First-principles data

Co₅Ni₂Ga (Amm2), neutral nickel on the cobalt site (NiCo) (site 1 of 3), 32-atom cell by r2SCAN => DOS near EF (about ±0.4 eV) 0.803 states/eV per atom, DOS spin polarization near EF -61.07 %, total spin moment per cell 38.16 Bohr magnetons, maximum local spin moment 1.980 Bohr magnetons
La₃ZnN (R3̄c), fluorine dopant on a nitrogen site (FN), 1 in 6 by HSE06 (remark: doubtful: it includes the strain energy of another functional's geometry) => substitution energy E_sub -2.1 eV
TaNb₂WP₄ (Pmm2), hafnium dopant on a niobium site (HfNb) (site 2 of 2), 1 in 8 by r2SCAN => a 3.302 Å, unit-cell parameter b 3.328 Å, c 11.35 Å, ⟨d⟩ from the doped site to its 6 NNs 2.564 Å, relative change in mean atomic volume 0.738 %
Li₈ZnCdN₄ (P2/m) by LDA => calculated band-gap energy 0.7 eV
TiRh₃ (P6₃/mmc), ruthenium dopant on a rhodium site (RuRh), 1 in 18 by PBEsol => DOS near EF (about ±0.4 eV) 0.896 states/eV per atom
NaLaSe₂(101̄0) slab (R3̄m), 12.5 Å film by LDA => electron affinity χ 3.2 eV
TaMoAs₂ (P3̄m1), titanium dopant on a molybdenum site (TiMo), 1 in 9 by HSE06 => substitution energy E_sub -1.9 eV
Zn₄SSe₃ (P4̄3m), neutral sulfur vacancy defect (VS), 32-atom cell by DD-r2SCANH => calculated largest energy gap near the Fermi level 3.079 eV, calculated energy of the lowest unoccupied state relative to the highest occupied state 3.079 eV
PdNiSb (F-43m), (110) surface, 10.4 Å film by r2SCAN => nearest-neighbor distance averaged over all atoms 2.527 Å, extent of the slab's atomic coordinates along the surface normal 8.293 Å, shortest interatomic distance 2.520 Å
YZn₃(001) slab (Pnma), 9.9 Å film by BEEF-vdW (remark: doubtful: it includes the strain energy of another functional's geometry) => surface energy 1.2 J/m²
YAuSi (P6₃/mmc) by HSE06 => DOS near EF (about ±0.4 eV) 0.330 states/eV per atom
Ga4AlP2Sb3 (Cm), Se substituting for P (next to 1 Al and 3 Ga), 1 in 6 by PBEsol (remark: doubtful: it includes the strain energy of another functional's geometry) => substitution energy E_sub 0.0 eV
CdZrF₆(001) slab (Fm3̄m), 12.7 Å film by HSEsol => calculated smallest direct gap 7.637 eV
CdSnO2 (P21/m) by PBEsol => V/N 16 Å³ per atom
BaMnCoP₂(100) slab (I4̄m2), 3.8 Å film by PBEsol+DMFT => maximum dynamically screened moment of a d shell in the paramagnetic state 3.581 Bohr magnetons, instantaneous d-shell moment (maximum over sites) 3.723 Bohr magnetons
Sb₂SeTe₂ (P1̄), 2D form, 1 layer by HISS+SOC => electron affinity χ 4.6 eV